- CuK2O2, slab cut parallel to the (110) plane, thickness ≈ 11 Å, indices referred to the ordered cell, Hg substituted for the outermost Cu: PBEsol+DMFT largest local d moment surviving at long times in the paramagnet 0.827 μB, largest instantaneous d-shell magnetic moment 0.979 μB
- BeCN2 [I-4m2]: HSE06 (remark: doubtful) harmonic mean of the directional hole effective masses 0.722 m_0
- ZnP2O4H4 [Pmma], Cl substituting for O (2-fold site), 1 in 16: HSE06+D3(BJ) theoretical largest gap near EF 2.988 eV, theoretical E_gap (HOMO-LUMO) 1.847 eV, net magnetic moment of the simulation cell (spin only) 1 μB, maximum local spin moment 0.128 μB
- Sn2Ta [P3212], germanium at the tin position (Ge_Sn), 1-in-18 replacement: BEEF-vdW (remark: doubtful: it includes the strain energy of another functional's geometry) substitution energy E_sub -0.24 eV
- Ag5Sc6Sn(001) surface [Immm], slab thickness = 21.7 Å: vdW-DF2 theoretical bandgap 0.00 eV
- Sc3Zr(0001) surface [P63/mmc], slab thickness = 7.6 Å: r2SCAN average nearest-neighbor distance 3.118 Å, slab thickness between the outermost nuclei 5.006 Å, minimum interatomic distance 3.094 Å
- Ag2Al2Y(110) surface [P4/nmm], slab thickness = 6.4 Å: PBEsol surface energy σ 1.40 J/m^2
- ordered ZrS1.75Se0.25 [Cm]: PET-OMat-S+D3(BJ) (machine-learned potential) cell volume per atom 22.2 Å^3/atom